## amorphous Ga2O3, Ga atom (neighbours O at 1.85, 1.87, 1.89 and 2.06 Å; nearest metal Ga at 2.61 Å; 5.06 Å from the defect) at an O vacancy holding one H (charge 0; as H on metal; the missing O was bonded to 3 Ga; nearest metals Ga at 1.5 Å, Ga at 2.0 Å, Ga at 3.0 Å, Ga at 3.2 Å and Ga at 3.3 Å)
r2SCAN results
remark: not checked against measurements; a learned potential made the glass; this method's Ga and In couplings were 30 to 70% too small in two measured radicals; the isotropic part lacks core polarization; this form is never the stable one in HSE06
A_iso(⁶⁹Ga): 1059 MHz
principal value of A(⁶⁹Ga) with the smallest magnitude: 1020 MHz
intermediate-magnitude principal value of the ⁶⁹Ga hyperfine tensor: 1024 MHz
largest-magnitude ⁶⁹Ga A-tensor principal component: 1132 MHz